DFT results

At the RPBE level, a (001)-oriented surface of CrB-type HfAl (Cmcm) shows an adsorption energy of H by RPBE of -0.67 eV. According to RPBE, the (0001) surface of Mg3Pt3Bi2Sb (P3m1) has an adsorption energy of H by RPBE of -0.10 eV, an adsorption energy of CH3 by RPBE of 0.96 eV and an adsorption energy of H less that of CH3 by RPBE of -1.06 eV. According to RPBE, the (0001) surface of YRh4In4 (R-3m) has an adsorption energy of H by RPBE of -0.17 eV, an adsorption energy of CH3 by RPBE of 0.90 eV and an adsorption energy of H less that of CH3 by RPBE of -1.08 eV. At the RPBE level, a (021)-oriented surface of ZrNbSnSb (P2₁) shows an adsorption energy of H by RPBE of -0.70 eV. According to RPBE, a (001)-oriented surface of Nd₂NiPbSb (Pmm2) has an adsorption energy of H by RPBE of -0.19 eV, an adsorption energy of CH3 by RPBE of 0.99 eV and an adsorption energy of H less that of CH3 by RPBE of -1.18 eV. According to RPBE, a (210)-oriented surface of LaPtZn (Pnma) has an adsorption energy of H by RPBE of -0.19 eV. According to RPBE, a (111)-oriented surface of NdNiC₂ (Amm2) has an adsorption energy of H by RPBE of -1.12 eV, an adsorption energy of N by RPBE of -0.65 eV and an adsorption energy of H less that of N by RPBE of -0.48 eV. According to RPBE, a (103)-oriented surface of SrNi₂Ge₂ (I4/mmm) has an adsorption energy of H by RPBE of 0.13 eV, an adsorption energy of N by RPBE of 0.85 eV and an adsorption energy of H less that of N by RPBE of -0.73 eV.